DFT results

At the optB88-vdW//r²SCAN+rVV10 level, the reaction MoCl5 → MoCl4* + Cl* at a full inhibitor layer of trimethoxy(propyl)silane (bound by Si(nPr)(OMe)3 + H* → SiC5H13O2* + CH4O; 2.5 per nm²) on amorphous HfO2 with 6.7 OH per nm² (1.19 nm² cell) (remark: not checked against measurements; a product has no bond to the surface, and might desorb; a surface atom is drawn up, over an unknown barrier; one patch of a glass that a learned potential made) shows an adsorbed-product state energy with respect to the isolated reactants of -2.22 eV.

At the rev-vdW-DF2//r²SCAN+rVV10 level, the reaction O-H* + CCTBA → O-Co2(CO)6(C6H10·H)* (CCTBA = dicobalt hexacarbonyl tert-butylacetylene) on methylated amorphous SiO2 with 2.8 × 10¹⁴ Si-CH3/cm² and 1.4 × 10¹⁴ OH/cm² (SiOCH model) (supercell area of 1.45 nm²) (remark: r2SCAN+rVV10 missed its lab check on barriers; a lower path may exist; one patch of a glass that a learned potential made; the slab may have a lower form) shows a ΔE‡ (from the adsorbed state) of 1.94 eV and an ETS relative to the separated reactants of 1.28 eV.

According to r²SCAN+rVV10, the reaction C5H13O2Si* + H2 → C5H14O2Si + H* at a full inhibitor layer of trimethoxy(propyl)silane (bound by Si(nPr)(OMe)3 + H* → SiC5H13O2* + CH4O; 1.8 per nm²) on TiN(111) capped by 1 ML O in the next-layer N positions, with one in three O bearing H (supercell area of 1.62 nm²) has a dTS(Si–H) of the bond formed in the reaction of 1.76 Å, a dTS(H–O) of the bond formed in the reaction of 1.47 Å, a transition-state distance of the cleaved H-H bond of 0.85 Å, a Si–O separation at the saddle point for the bond that breaks of 2.42 Å and a lower bound on the magnitude of the imaginary vibrational frequency at the transition state of 630 cm^-1.

According to transition-state theory on optB88-vdW//r²SCAN+rVV10, tetrakis(dimethylamido)hafnium adsorbed on a full inhibitor layer of (3-aminopropyl)triethoxysilane (bound by APTES → SiC7H18NO2* + C2H5O*; 1.3 per nm²), less one molecule per cell, on bare W(110) (1.48 nm² cell) (remark: not checked against measurements; the inhibitors move aside, over an unknown barrier; with estimated vibrations) has an Arrhenius activation energy Ea,des for desorption of the intact molecule, T = 250 °C of 2.26 eV, a log10 k_des (k_des in s⁻¹) for desorption of the intact molecule at 150 °C of -3.3, a log10 k_des (k_des in s⁻¹) for desorption of the intact molecule at 250 °C of 1.9 and a log10 k_des (k_des in s⁻¹) for desorption of the intact molecule at 350 °C of 5.4.

At the transition-state theory on optB88-vdW//r²SCAN+rVV10 level, dimethylbis(methylcyclopentadienyl)hafnium adsorbed on a full inhibitor layer of aniline (bound by aniline → C6H6N* + ½ H2; 1.9 per nm²), less one molecule per cell, on Ru (0001), bare (supercell area of 1.57 nm²) (remark: not checked against measurements; with estimated vibrations) shows an Arrhenius activation energy Ea,des for desorption of the intact molecule, T = 250 °C of 1.66 eV, a log10 k_des (k_des in s⁻¹) for desorption of the intact molecule at 150 °C of -0.1, a log10 k_des (k_des in s⁻¹) for desorption of the intact molecule at 250 °C of 3.7 and a log10 k_des (k_des in s⁻¹) for desorption of the intact molecule at 350 °C of 6.3.

According to optB88-vdW//r²SCAN+rVV10, the reaction Co(CO)3(NO) → Co(CO)2(NO)* + CO* at a full inhibitor layer of aniline (bound by aniline → C6H6N* + ½ H2; 5.4 per nm²) on bare Cu(111) (1.48 nm² cell) (remark: not checked against measurements; a surface atom is drawn up, over an unknown barrier; an unconfirmed saddle) has an ETS relative to the separated reactants of 1.76 eV, a ΔE‡ (from the adsorbed state) of 2.15 eV and an ETS(inhibited) − ETS(uninhibited), each at its best site of 2.20 eV.